DFT results

PBEsol predicts that Ag₇CuAu (Cm) has a D(E) averaged from about 0.4 eV below to about 0.4 eV above E_F of 0.262 states/eV per atom, a G_VRH of 32.13 GPa, a modulus of elasticity (Hill average) of 88.91 GPa, a maximum phonon frequency at Γ (simulation cell) of 192.0 cm-1, an excess enthalpy over a mechanical mixture of C2/m Ag₇Cu₂ and C2/m Ag₇Au₂ of 0.953 meV/atom and a ν_H of 0.384.
LDA predicts that Al₈C₃N₄ (R-3m) has a D(E) averaged from about 0.4 eV below to about 0.4 eV above E_F of 0.085 states/eV per atom.
rVV10 gives Ge(Al) (next to 6 Al, 1 Co, 1 Cu and 4 W) in W₄CoCuAl₁₀ (Pmmm) (dopant: Ge, 10%) a D(E) averaged from about 0.4 eV below to about 0.4 eV above E_F of 0.411 states/eV per atom, an electron spin polarization in an energy window around E_F of -35.18 %, a net spin magnetic moment per cell of 1.242 μB and a largest atomic spin magnetic moment of 1.097 μB.
r²SCAN+SOC predicts that Ti₃Pt₄Si₄ (C2/m) has a D(E) averaged from about 0.4 eV below to about 0.4 eV above E_F of 0.474 states/eV per atom.
MS-B86bl predicts that Ti₅TaSb₂ (P-4m2) has a D(E) averaged from about 0.4 eV below to about 0.4 eV above E_F of 1.322 states/eV per atom.
PBEsol predicts that neutral Hᵢ in MnRh₅Se₈ (I-4m2) (supercell size: 28 atoms) has a D(E) averaged from about 0.4 eV below to about 0.4 eV above E_F of 0.455 states/eV per atom, an electron spin polarization in an energy window around E_F of 8.22 %, a net spin magnetic moment per cell of 5.343 μB and a largest atomic spin magnetic moment of 3.292 μB.
r²SCAN-L predicts that neutral Mo(Nb) in Nb₂W₃Mo₂ (R-3m) (supercell size: 28 atoms) has a D(E) averaged from about 0.4 eV below to about 0.4 eV above E_F of 0.462 states/eV per atom.
PBEsol predicts that SrAg₄Ge₂ (P2/m) has a D(E) averaged from about 0.4 eV below to about 0.4 eV above E_F of 0.329 states/eV per atom.
HISS gives Ga substituting for Sn in Nb6FeSn2 (P31m) (1 in 6) a D(E) averaged from about 0.4 eV below to about 0.4 eV above E_F of 0.389 states/eV per atom.
TM predicts that Hf₄AlP (P4/mcc) has a D(E) averaged from about 0.4 eV below to about 0.4 eV above E_F of 0.605 states/eV per atom.
MGGAC predicts that neutral v(Zn) in CaAuZn₂Ge (I4mm) (supercell size: 25 atoms) has a D(E) averaged from about 0.4 eV below to about 0.4 eV above E_F of 0.343 states/eV per atom.
PBEsol gives Re substituting for W in WCrMn4 (F-43m) (1 in 4) a D(E) averaged from about 0.4 eV below to about 0.4 eV above E_F of 1.289 states/eV per atom.